Simulation summary

Within r2SCAN+rVV10, a film of cubic Nb3Pt(100) on orthorhombic Sb2S3(100) (remark: this method failed a lab check: work of separation) is found to have a work of separation of 2.95 J/m².

Within r2SCAN+rVV10, a film of trigonal Co2AlSi2(0001) on rhombohedral ZnGeO3(0001) (remark: this method failed a lab check: work of separation) is found to have a work of separation of 0.989 J/m².

YPdAl4Ge2 (R-3m) was studied in r²SCAN, where its net magnetic moment equals 0.00 μB per atom.

Within r2SCAN+rVV10, a film of CaCu5-type YCo5(10-10) on tetragonal Ag2BaGeS4(110) (remark: this method failed a lab check: work of separation) is found to have a work of separation of 1.94 J/m².

Within r²SCAN, the (102) surface of HfCuSi2 (P4/nmm) is found to have a surface energy of 1.78 J/m².

an orthorhombic NdRhO3(011)/hexagonal K3P(0001) heterostructure was studied in r2SCAN+rVV10 with HSE06 band edges (remark: 4f levels left out), where its valence offset (film less substrate) equals -0.560 eV and its conduction offset (film less substrate) equals 0.830 eV.

Pnma IrSi(010) on I41/amd NbBO4(100) was studied in r2SCAN+rVV10, where its shortest distance across equals 1.72 Å and its interface dipole equals -0.0306 eV.

a half-Heusler VFeSb(100)/rock-salt MgO(100) heterostructure was studied in r2SCAN+rVV10 with HSE06 band edges, where its valence offset (film less substrate) equals 2.49 eV and its conduction offset (film less substrate) equals -2.75 eV.

a film of fcc Rh(111) on palmierite-type Ba3P2O8(0001) was studied in r2SCAN+rVV10, where its shortest distance across equals 2.72 Å and its interface dipole equals 2.93 eV.

Within r2SCAN+rVV10 with HSE06 band edges, P21/c Ca3WO6(10-1) on F-43m InP(110) is found to have a valence offset (film less substrate) of -2.62 eV and a conduction offset (film less substrate) of 0.621 eV.

Within r2SCAN+rVV10, a film of cubic PbS(100) on cubic ZrO2(111) is found to have a work of separation of 0.516 J/m², a shortest distance across of 2.53 Å and an interface dipole of -0.637 eV.

La3MgN (Pm-3m) was studied in r²SCAN, where its energy given off on taking up solid Mg equals 0.15 eV per Mg atom and its mass that the first step takes up as Mg equals 26.7 %.

a film of fcc Cu(110) on cubic ZrO2(110), coincidence cell 4 was studied in r2SCAN+rVV10, where its shortest distance across equals 2.01 Å and its interface dipole equals 1.38 eV.

an orthorhombic LaYO3(100)/α-Ge3N4(10-10) heterostructure was studied in r2SCAN+rVV10 with HSE06 band edges, where its valence offset (film less substrate) equals -1.27 eV and its conduction offset (film less substrate) equals 1.26 eV.

a cubic CaS(100)/rhombohedral Al4C3(0001) heterostructure was studied in r2SCAN+rVV10 with HSE06 band edges, where its valence offset (film less substrate) equals -1.31 eV and its conduction offset (film less substrate) equals -0.0526 eV.

Within r2SCAN+rVV10, a film of fcc Au(111) on corundum-type Mg4Nb2O9(0001) (remark: this method failed a lab check: work of separation) is found to have a work of separation of 0.842 J/m².